Computed values

LDA predicts that GeAs₂ (Pa-3) has a density of states within about 0.4 eV of the Fermi level of 0.332 states/eV per atom.
N12-SX predicts that Cs2MoOBr5 (I4mm) (-1.5% biaxial strain in the (001) plane) has a net magnetic moment of 0.1 μB/atom.
HSE06 gives TiRh₃ (Pm-3m) (uniaxial strain ∥ [111]: +3%, transverse dimensions constant) a calculated band gap of 0.0 eV. Experiment gives unstrained TiRh3 (Pm-3m) a band gap of 0 eV (a metal, no gap).
r2SCAN gives YZrAs₂ (R-3m) a density of 6.163 g/cm³, a mean distance to the nearest neighbour of 2.786 Å, a lattice constant a of 3.962 Å, a lattice constant c of 19.62 Å and a mean distance from the As site to its 6 nearest neighbours of 2.813 Å.
PBEsol predicts that SnCSi (Imm2) has a density of states within about 0.2 eV of the Fermi level of 0.210 states/eV per atom.
HSE06 predicts that Nb2N (P42/mnm) has a density of states within about 0.2 eV of the Fermi level of 0.574 states/eV per atom.
HSEsol predicts that Ca₄GeSe₅ (I4) has a lowest optical phonon at the zone centre (negative if imaginary) of 66.08 cm⁻¹.
EAM (force field) predicts that W2AuPd3 (Pmm2) (+0.8% uniaxial strain along [001]) (remark: without LO-TO splitting) has a highest zone-center phonon frequency of 175 cm-1.
PET-MAD-S 1.6 (machine-learned potential) gives TiVAl₂ (I4/mmm) a bulk modulus of 121 GPa.
r2SCAN0 gives In4As3Sb (P-4m2) a calculated smallest direct gap of 1.091 eV.
HSE06 gives SrCu₂O₄ (Pmna) (using the CaCu₂O₄ cell parameters) a calculated band gap of 2.5 eV.
LDA gives SrCu2Ga3 (P6/mmm) a volume of 17 Å³/atom.